First-principles data

1. initially bare amorphous Al$_2$O$_3$ surface at an adsorbed HCl coverage of 7.2 nm⁻², A = 1.11 nm² per surface cell: r2SCAN+rVV10 (remark: a rebuilt layer, which a real surface needn't reach; from a provisional projection; one patch of a glass that a learned potential made) average O-Al back-bond ICOHP before surface modification (bonds that stay intact, surface O that receives 1 added H) -5.62 eV
2. reaction Ir(EtCp)(CO)2* → Ir(CO)2* + (EtCp)* on Ir(111) precovered with 5.6 CO per nm², lateral cell area: 1.61 nm²: rev-vdW-DF2 (remark: this method missed its lab check on clean surfaces' barriers; it binds differently on the clean surface) change in transition-state energy from the clean surface, with both energies relative to the gas 0.84 eV
3. Al(N(CH3)2)2(acac) adsorbed on Al/Cu-terminated θ-CuAl2(101), acac: acetylacetonate: r2SCAN+rVV10//rev-vdW-DF2 (remark: the same calculation in rev-vdW-DF2 missed its lab check) binding energy to the surface (negative if bound) -2.56 eV, energy of formation from Al(s), CH$_4$(g), H$_2$O(g), NH$_3$(g) and H$_2$(g) 5.33 eV
4. SiHCl$_3$ on the rutile SnO$_2$ (110) surface, bare, coverage 0.78 per nm², reacted: split into SiCl3 (on O) and H (on O), 1 Si-H bond opened: rev-vdW-DF2//r2SCAN+rVV10 (remark: not checked against measurements; electrons probably enter the slab's conduction band, so it's sensitive to the cell and method; depends on the slab's thickness; other products may be lower) reactive adsorption energy relative to the gas-phase molecule (negative = exothermic) -3.59 eV
5. elementary step SiI$_2$N(C(CH$_3$)(NCH(CH$_3$)$_2$))(CH(CH$_3$)$_2$)(ads) → SiIN(C(CH$_3$)(NCH(CH$_3$)$_2$))(CH(CH$_3$)$_2$)(ads) + I(ads) on NiSi(010) with Ni/Si termination, indexed with axes b < a < c: harmonic transition-state theory on r2SCAN+rVV10//rev-vdW-DF2 (remark: the same calculation in rev-vdW-DF2 missed its lab check on barriers) log10 of the forward rate constant in s⁻¹ at 200 °C 12.0, log10 of the forward rate constant in s⁻¹ at 300 °C 12.2, log10 of the forward rate constant in s⁻¹ at 400 °C 12.3, log10(k$_{rev}$/s⁻¹) at 300 °C, per site at unit coverages 4.4
6. bare Co(0001), surface Co atom (bonded to 9 Co, and to C of the adsorbate; 0.4 Å above the adsorbate-free surface's top heavy atom) beside intact adsorbed 1,3-dimethylimidazol-2-ylidene, coverage 1.19 per nm²: RPBE ΔSCF on r2SCAN+rVV10 geometries (remark: its lab check passed, but had no case like this; its calibration, in a metal, may not carry over; about the mean of a spin-split line) Co 2p3/2 binding energy (referenced to the Fermi level, calibrated to one measured line) 778.27 eV
7. monolayer hexagonal BN, reaction NH3 → NH2* + H* (dissociative adsorption), lateral cell size 1.35 nm²: r2SCAN+rVV10 (remark: charges from the smooth valence density) Bader charge on the reacting B atom in the transition state 2.28 e, Bader charge on the reacting H atom in the transition state 0.51 e
8. missing oxygen atom with 2 added fluorine atoms near the interface of o-Hf$_{0.5}$Zr$_{0.5}$O$_2$(100) on a-SiO$_2$, 0.7 Å from interface 1, on the orthorhombic Hf$_{0.5}$Zr$_{0.5}$O$_2$ side: hybrid DFT (HSE06) (remark: one site in one model; a lower state of another sort isn't counted; not checked against measurements) binding energy (positive if bound) relative to 2 free F atoms (Fermi level at the VBM of orthorhombic Hf0.5Zr0.5O2) 2.12 eV, binding energy (positive if bound) relative to 2 free F atoms (Fermi level at mid-gap of orthorhombic Hf0.5Zr0.5O2) 7.69 eV
9. gaseous PHMe2, name: dimethylphosphine: binary-encounter-Bethe (BEB) theory on G0W0 levels//ωB97X-D3(BJ) (remark: not checked against measurements) total electron impact ionisation cross-section at 10 eV 0.184 Å², total electron impact ionisation cross-section at 12 eV 0.624 Å², total electron impact ionisation cross-section at 15 eV 1.79 Å², total electron impact ionisation cross-section at 20 eV 4.38 Å², total electron impact ionisation cross-section at 30 eV 7.92 Å², total electron impact ionisation cross-section at 50 eV 10.5 Å²
10. wurtzite gallium(III) nitride [P6$_3$mc], (Sc$_\text{Ga}$ + Ca$_\text{Ga}$) complex, charge +1, spin 1, about Cs symmetry, nucleus: N with 4 Ga at 1.93 to 1.96 Å, 2.89 Å from the atom with the most spin, mean of 2 alike: PBEsol on HSE06 geometries isotropic part of the nitrogen-14 hyperfine tensor 0.84 MHz, axial part b of the ¹⁴N hyperfine interaction (A∥ = a$_{iso}$ + 2b) 1.32 MHz, ¹⁴N quadrupole coupling constant e²qQ/h 0.31 MHz, ∫(ρ↑ − ρ↓) dV over the atom's Voronoi cell 0.059 electrons
11. rock-salt SrO with 1 Be for Sr in 16 formula units, stress-free, space group R3m, pseudocubic axes a ≤ b ≤ c: DFT-PBEsol (remark: not checked against measurements) cell parameter a 5.100 angstrom, lattice constant b 5.100 angstrom, lattice constant c 5.100 angstrom, V per formula unit 33.16 Å³, maximum angular distortion of the unit cell from 90° 0.8 °
12. reaction Al(N(CH3)2)(iPr-amd)* → Al(iPr-amd)* + N(CH3)2* on Al-terminated NiAl(100), iPr-amd: N,N'-diisopropylacetamidinate: RPBE//rev-vdW-DF2 (remark: this method puts whole depositions too far uphill) reaction energy with each species adsorbed separately -0.14 eV
13. the gas-phase dissociation MgH(NEt2)⁺ → MgH + NEt2⁺ (rearranged): ωB97M-V//ωB97X-D3(BJ) (remark: not checked against measurements) ΔE$_{diss}$(0 K) 1.08 eV
14. monoclinic zirconium oxide [P2$_1$/c], (C$_\text{O}$ + Al$_\text{Zr}$) complex, charge +2, spin 1/2, on the O site with 3 Zr at a mean 2.09 Å, about C1 symmetry, nucleus: O with 1 Al at 1.88 Å and 3 Zr at 2.19 to 2.30 Å, 2.72 Å from the atom with the most spin: r2SCAN on HSE06 geometries (remark: in a test radical the isotropic part was over 25% off the all-electron value) isotropic part of the ¹⁷O hyperfine tensor -8.81 MHz, ¹⁷O anisotropic hfi parameter (A∥ − a)/2 -2.44 MHz
15. amorphous InGaZnO4 (cooled at 3 K/ps), O atom (bonded to 1 In and 2 Ga; 2.78 Å from the defect) at an O vacancy with one H 2.2 Å away (charge -1; as H on metal; the missing O was bonded to 1 In, 1 Ga and 2 Zn; the metals nearest to the vacant site are Ga at 1.7 Å, Zn at 1.8 Å, Zn at 2.3 Å, In at 2.4 Å and Zn at 2.9 Å): DFT (r2SCAN) (remark: such values missed their lab check; a learned potential made the glass; metals trap two of the electrons, and in HSE06 such forms are almost never as stable as charge +1) nuclear quadrupole coupling constant C_Q of ¹⁷O 4.24 MHz, EFG asymmetry parameter η 0.25
16. zirconium orthosilicate [I4$_1$/amd], Ta interstitial migration, path: the lowest for long-range travel along one line, charge +2: DFT (r2SCAN) (remark: the supercell may bias an open shell's anisotropy; not checked against measurements) lowest principal component of the activation elastic dipole tensor, transition state minus the orientation average of the ground state (positive if the crystal expands) -9.4 eV, second-largest eigenvalue of the migration dipole tensor P$_{sad}$ − ⟨P$_{gs}$⟩, ground state averaged over its orientations, positive sign for dilation 1.8 eV, ΔP$_{max}$, largest principal elastic dipole of the transition state after subtracting the orientation-averaged ground-state dipole (positive for dilatation of the crystal) 7.0 eV
17. cubic gallium antimonide, S$_\text{Sb}$, in the q = +1 charge state: DFT (r2SCAN) (remark: such values missed their lab check, which had only other elements; one k-point can split like atoms by about 0.3 eV) mean initial-state Ga 2p binding energy shift of 2 atoms at 2.5 Å from the defect centre, relative to the pristine crystal 0.76 eV, mean initial-state Ga 2p binding energy shift of 2 atoms at 2.6 Å from the defect centre, relative to the pristine crystal 0.76 eV, mean initial-state Sb 3d binding energy shift of 11 atoms at 4.3 Å from the defect centre, relative to the pristine crystal 0.22 eV
18. reaction MoH2Cp2(g) + 2 SiHCl3(g) + 3 H2(g) → MoSi2(s) + CpH(g) + 3/2 C2H4(g) + C2H2(g) + 6 HCl(g): r2SCAN+rVV10//rev-vdW-DF2 (remark: this method missed its lab check, putting depositions too far uphill) ΔE$_{elec}$ of reaction 5.65 eV, Gibbs free energy of reaction at 200 °C and 1 bar partial pressure of each gas 3.02 eV, Gibbs free energy of reaction at 300 °C and 1 bar partial pressure of each gas 2.45 eV, Gibbs free energy of reaction at 400 °C and 1 bar partial pressure of each gas 1.89 eV
19. gaseous TaF4(NCO), name: tetrafluoro(isocyanato)tantalum: binary-encounter-Bethe (BEB) theory on G0W0 levels//ωB97X-D3(BJ) (remark: not checked against measurements) total electron impact ionisation cross-section at 15 eV 0.273 Å², total electron impact ionisation cross-section at 20 eV 2.09 Å², total electron impact ionisation cross-section at 30 eV 6.00 Å², total electron impact ionisation cross-section at 50 eV 10.1 Å², total electron impact ionisation cross-section at 70 eV 11.9 Å², total electron impact ionisation cross-section at 100 eV 12.6 Å²
20. near-interface Si dangling bond (three N neighbours) with an extra H, Si$_3$N$_4$ on polar-face Al$_{0.25}$Ga$_{0.75}$N, 1.0 Å inside the a-Si$_3$N$_4$ layer, measured from interface 2 with the N-face (000$\bar{1}$) of Al$_{0.25}$Ga$_{0.75}$N: DFT (r2SCAN) (remark: one site in one model; a lower structure may be missing; a form with H as a separate proton is probably lower; not checked against measurements) hydrogen binding energy relative to the interstitial 5.7 Å inside amorphous Si$_3$N$_4$, with the Fermi level at the Al$_{0.25}$Ga$_{0.75}$N valence band maximum (positive if bound) -2.61 eV
21. gaseous Ru(dmae), name: (2-dimethylaminoethoxo)ruthenium: CCSD(T)//ωB97X-D3(BJ) (remark: not checked against measurements; a ground state's spin is unsure; spin-contaminated) vertical ionization energy 5.76 eV, adiabatic IP 5.71 eV, EA (adiabatic) 0.58 eV
22. ordered Hf$_{0.5}$Zr$_{0.5}$O$_2$ [Pc], (H$_\text{i}$ + C$_\text{O}$) complex, on the O sublattice with 1 Hf and 2 Zr neighbours, average bond length 2.11 Å, total magnetization 0 μB for q = +3 and 1 μB for q = +2, in a metastable structure at q = +2: DD-r2SCAN (remark: it has rearranged away from the named sites; one charge is never the lowest (negative U); the host also self-traps holes; such values missed their lab check) vertical emission energy for radiative hole capture at charge state +2 0.64 eV, vertical optical ionization energy, hole to the valence band, initial charge state +3 5.81 eV
23. N-on-O substitutional defect near the amorphous Al$_2$O$_3$/amorphous InGa$_3$Zn$_2$O$_8$ heterointerface, interface 1, depth 0.7 Å into a-Al$_2$O$_3$, 3 aluminum neighbors: TASK (remark: one site in one model; one charge is only metastable; the glass itself may hold the carrier; includes a wider rearrangement of the stack; its depth differs with its charge; the same calculation in HSE06 missed its lab check) +3/+2 trap level above the valence band edge of amorphous InGa$_3$Zn$_2$O$_8$ -0.66 eV
24. baddeleyite-type hafnium dioxide, (H$_\text{i}$ + V$_\text{Hf}$) complex, total magnetic moment 1 μB for q = 0 and 0 μB for q = -1: DD-r2SCAN (remark: such barriers missed their lab check, and real ones can be far lower) classical electron-capture energy barrier from the crossing of the configuration-coordinate curves, initial charge 0 1.39 eV, Marcus activation energy for electron capture by the defect in charge state 0 1.27 eV